First-principles data

phosphosilicate glass (P/Si molar ratio 0.125, simulated as Si32P4O74), reaction P-O + H2O → P-OH + H-O of one molecule with one P-O bond, at one 1.56 Å bond picked for a low transition state, with the attacked P bonded to 4 O, and the leaving O to 1 P and 1 Si at an angle of 153° to the bond, with the molecule beside it, before it reacts by r2SCAN+rVV10 (remark: the glass is a bond-switching model) => distance between the attacked P and the leaving O 1.55 Å, P–O_mol distance at the attacked P 3.23 Å, internuclear distance r from the transferred H to the O of the attacking molecule 0.98 Å, distance between the leaving-group oxygen and the transferring hydrogen 4.02 Å
amorphous SiOCN (hydrogen content 11 at.%, cell composition Si40O40N18C10H14), one N2 molecule, at one cell's bottleneck, in a ring of 9 Si, 2 C, 4 N and 3 O atoms, centred 1.93 Å from the nearest atom of the undisturbed glass, closest contact N to H 2.42 Å, at the transition state by r2SCAN+rVV10 (remark: the glass is a bond-switching model; for the intact gas, which may also react with the glass) => atoms-in-molecules (AIM) net molecular charge -0.06 e, guest molecule bond length 1.115 Å, Δr_max of the host atoms 1.28 Å, strain energy of the glass network 0.43 eV
a free-standing (010) film of 6 cation layers cut from monoclinic (P21/c) Hf0.5Zr0.5O2, Hf and Zr in alternate planes, bare by r2SCAN+rVV10 (remark: not checked against measurements) => effective coordination number (ECoN) of cation layer 1, counted from the surface (average of the two surfaces) 5.25, effective coordination number (ECoN) of cation layer 2, counted from the surface (average of the two surfaces) 6.5, effective coordination number (ECoN) of cation layer 3, counted from the surface (average of the two surfaces) 6.55
amorphous WO3 with an OH density of 4.1 nm⁻², as a model of native W oxide, reaction Ru(C6H6)(chd) → C12H13Ru* + H* (by C-H scission; Ru(C6H6)(chd) = (benzene)(1,3-cyclohexadiene)ruthenium), 1.46 nm² cell by optB88-vdW//r2SCAN+rVV10 (remark: not checked against measurements; one patch of a glass that a learned potential made) => reaction energy from the separated reactants to the adsorbed products -0.18 eV
Nb4CuSi in P4/mcc, r2SCAN structure by LAK => G/A (ballistic) across (001) 0.682 ×10¹⁵ S/m², G/A (ballistic) across (100) 0.414 ×10¹⁵ S/m², G/A (ballistic) across (110) 0.431 ×10¹⁵ S/m², G/A (ballistic) across (101) 0.626 ×10¹⁵ S/m², G/A (ballistic) across (111) 0.595 ×10¹⁵ S/m²
bare W(110), reaction SiH3(NSi2H6) → SiH3* + NSi2H6*, 1.13 nm² cell, gas at 10 Pa by transition-state theory on r2SCAN+rVV10 (remark: this method missed its lab check on sticking probabilities; other bonds change too; the product can fall back, so it assumes a further step that takes 1 s; with estimated vibrations) => log10 of the net rate per site in s⁻¹ at 150 °C, ignoring competing reactions -5.7, log10 of the net rate per site in s⁻¹ at 250 °C, ignoring competing reactions -4.6, log10 of the net rate per site in s⁻¹ at 350 °C, ignoring competing reactions -3.9, log10 of the net rate per site in s⁻¹ at 450 °C, ignoring competing reactions -3.4
SiMe3(NMe2) adsorbed on bare α-quartz SiO2(0001), closed by siloxane bridges, coverage 0.70 per nm², intact by HSE06-D3//r2SCAN+rVV10 (remark: not checked against measurements) => ΔE_ads (negative means binding) -0.62 eV
clean TiN(100), reaction Mo(NtBu)2(NMe2)2 → Mo(NtBu)2(NMe2)* + NMe2* (Mo(NtBu)2(NMe2)2 = bis(tert-butylimido)bis(dimethylamido)molybdenum) at a full inhibitor layer of acetylacetone (enol) (bound by Hacac → C5H7O2* + ½ H2; 3.4 per nm²), 1.78 nm² cell, gas at 10 Pa by transition-state theory on optB88-vdW//r2SCAN+rVV10 (remark: not checked against measurements; from a constrained structure, not a true saddle; its electronic state is in doubt; with estimated vibrations) => Arrhenius activation energy for reaction from the adsorbed state (250 °C) 4.22 eV, log10[k(250 °C)/s⁻¹] for the adsorbed precursor state reacting -32.1